Simulation summary

## PKU-5 (Al4B6O15)
DFT (r2SCAN) results
theoretical minimum direct band gap: 6.76 eV

## monoclinic LaTeI [P21/c, #14]
hybrid DFT (HSE06) results
theoretical minimum direct band gap: 2.42 eV